DFT results

monoclinic Zr₂Hf₂N₃ (C2/m), compare: mixture by BEEF-vdW against the same mixture relaxed again → BEEF-vdW energy relative to the mixture of competing phases 19 meV per atom
tetragonal Hg₂Sr₃ (P4/mbm), compare: mixture by BEEF-vdW against the same mixture relaxed again → BEEF-vdW energy relative to the mixture of competing phases -9 meV per atom